Calculated properties

Compound & Symmetry & Functional & DD-r2SCANH minimum direct gap minus fundamental gap [eV] \\
\hline
BaO₆OsRb₂ & Fm-3m & DD-r2SCANH with spin-orbit coupling & 0.02 \\
Cu₂S₂Sr & P-3m1 & DD-r2SCANH with spin-orbit coupling & 0.00 \\
Ba₂HgO₆W & R-3 & DD-r2SCANH with spin-orbit coupling & 0.62 \\
Rb2HgZnF6 & Fm-3m & DD-r2SCANH with spin-orbit coupling & 0.00 \\
β-BiKS₂ & - & DD-r2SCANH with spin-orbit coupling & 0.29 \\
Bi₂F₇Rb & P-3m1 & DD-r2SCANH with spin-orbit coupling & 0.26 \\
CsKCdO2 & P21/c & DD-r2SCANH with spin-orbit coupling & 0.00 \\
AsCsF₆ & R-3 & DD-r2SCANH with spin-orbit coupling & 0.15 \\
Hf₂LuO₈Ta & P2 & DD-r2SCANH with spin-orbit coupling & 0.02 \\
Ca2CdN2 & I4/mmm & DD-r2SCANH with spin-orbit coupling & 0.89 \\
CuF₃Sn & R3m & DD-r2SCANH with spin-orbit coupling & 0.37 \\
ClGe₂HS₄ & P1 & DD-r2SCANH with spin-orbit coupling & 0.03 \\
Cl₃CsLi₂ & P-4m2 & DD-r2SCANH with spin-orbit coupling & 0.03 \\
CsIrO₄ & C2/c & DD-r2SCANH with spin-orbit coupling & 0.03 \\
BaCaH₅Ir & P4/nmm & DD-r2SCANH with spin-orbit coupling & 0.14 \\
chalcopyrite CuGaSe₂ & - & DD-r2SCANH with spin-orbit coupling & 0.00 \\
BaGe2S5 & Fd-3m & DD-r2SCANH with spin-orbit coupling & 0.00 \\
CeN₂Sr & Pmmm & DD-r2SCANH with spin-orbit coupling & 0.00 \\
CaF₆Sr₂ & P3₁12 & DD-r2SCANH with spin-orbit coupling & 0.10 \\
LiNaS₃Si & Pna2₁ & DD-r2SCANH & 0.12 \\
Mg₆S₉Y₂ & P-31m & DD-r2SCANH with spin-orbit coupling & 0.24 \\
Cu₃H₆Ir & R-3m & DD-r2SCANH with spin-orbit coupling & 0.95 \\
LuO₄Tl₂Y & P3m1 & DD-r2SCANH with spin-orbit coupling & 0.11 \\
Ruddlesden-Popper HfO₄Sr₂ & I4/mmm & DD-r2SCANH with spin-orbit coupling & 0.12 \\
Al₅Cd₄Ga₃S₁₆ & I-4 & DD-r2SCANH with spin-orbit coupling & 0.00 \\
BiI₃ & P-31m & DD-r2SCANH with spin-orbit coupling & 0.00 \\
Cu2MgS2 & P-3m1 & DD-r2SCANH with spin-orbit coupling & 0.13 \\
Tl2Cu2HfTe4 & C222 & DD-r2SCANH with spin-orbit coupling & 0.29 \\
AgAu₂CsS₂ & Cmcm & DD-r2SCANH with spin-orbit coupling & 0.17 \\
NaLi2AlF6 & I41/acd & DD-r2SCANH & 0.00 \\
F₆PaTl & R-3m & DD-r2SCANH with spin-orbit coupling & 0.02 \\
Ba₂HfS₄ & I4/mmm & DD-r2SCANH with spin-orbit coupling & 0.07 \\